Computed values

| Crystal | Case | Method | Remark | Core-level Ti 2p3/2 binding energy (from the vacuum level of the adsorbate-free surface, calibrated to one measured line) [eV] |
|---|---|---|---|---|
| (001)-oriented anatase TiO<sub>2</sub> after surface hydroxylation (4.7 × 10¹⁴ terminal OH groups/cm²) | Ti atom (in C11H18OTi; bonded to O and 5 C, and to 2 O of the surface) of the adsorbed product of the step O-H* + O-Ti(C5Me5)(OMe)2* → (O)2Ti(C5Me5)(OMe)* + MeOH (earlier: Ti(C5Me5)(OMe)3 binds at O-H and loses OMe as MeOH), adsorbed at an areal density of 0.78/nm² | r2SCAN ΔSCF on r2SCAN+rVV10 geometries | its lab check passed, but had no case like this; the real surface's full reconstruction is left out; its calibration, in a metal, may not carry over; the product may have lower forms; less sure for a transition metal in a compound | 462.22 |